Crystal  Space group  observed  Theory  Remark  ΔE_f [eV per atom]
B2NP  P3m1  -  LDA  doubtful: it includes the strain energy of another functional's geometry  0.0
low-temperature monoclinic barium bismuthate  No. 14  -  PBEsol  -  -1.9
Bi3SbS6  R-3m  -  MACE-MPA-0+D3(BJ) (machine-learned potential)  -  -0.5
orthorhombic PbGeSiN4  No. 24  -  RPBE  doubtful: it includes the strain energy of another functional's geometry  0.3
monoclinic YIn4N5  No. 12  -  MACE-MPA-0 (machine-learned potential)  -  -0.2
tetragonal Sr2ZrHfO6  No. 87  -  PW91  doubtful: it includes the strain energy of another functional's geometry  -3.5
orthorhombic tridymite (silicon dioxide)  No. 20  SiO2 (α-quartz): formation enthalpy = -910.7 kJ/mol (298 K, assessed for consistency with phase equilibria)  r²SCAN  doubtful: it includes the strain energy of another functional's geometry  -3.0
tetragonal WMoIrO9  No. 99  -  LDA  doubtful: it includes the strain energy of another functional's geometry  -1.8